Q: What does r2SCAN+rVV10 give for WOCl2 [C2/m, monoclinic]?
A: The average distance from the W site to its 2 nearest neighbors is 1.894 Å.